| Crystal | Symmetry | Method | Result | expt. |
|---|---|---|---|---|
| Fe₂(O₂)F₅ | No. 74 | r2SCAN+U | bulk modulus 36 GPa | - |
| strontium zinc aluminum oxide Sr₃ZnAl₄O₁₀ | No. 29 | HSE06 | theoretical smallest direct band-gap energy Eg,dir 5.48 eV; theoretical band gap with SOC 5.39 eV | - |
| gallium selenide Ga₄Se₃ | No. 58 | r2SCAN | hull distance 110 meV/atom; atomization energy per atom 3.19 eV/atom; density ρ 5.24 g/cm3 | - |
| CsAgCl2 | Cmcm | r2SCAN+rVV10 | second-order elastic constant C44 6.7 GPa; second-order elastic constant C55 12.6 GPa; second-order elastic constant C66 10.1 GPa | - |
| Ag₃PO₄ (silver phosphate) | No. 31 | r2SCAN | modulus of rigidity 8.7 GPa; Young's modulus E 24.9 GPa; Poisson's ratio 0.44; density ρ 6.29 g/cm3; bulk modulus 63.5 GPa; universal anisotropy factor AU 14 | Ag3PO4 (cubic, P-43n): density 6.37 g/cm³ (298 K) |
| antiferroelectric sodium cyanide | No. 59 | r2SCAN shifted to the HSE06 gap | refractive index along the a axis at 589 nm 1.45; refractive index n along [010] at λ = 589 nm 1.48; index of refraction along c at a wavelength of 589 nm 1.70 | NaCN (B1, Fm-3m): refractive index 1.452 (at 589 nm); NaCN (Fm-3m): refractive index 1.452 (at 589 nm, 298 K) |
| lithium plutonium oxide Li₅PuO₆ | No. 12 | r2SCAN | conduction-band effective mass 5.00 m0 | - |
| bismuth scandium oxide Bi₃ScO₆ | No. 148 | HSE06 | theoretical band gap 3.46 eV | - |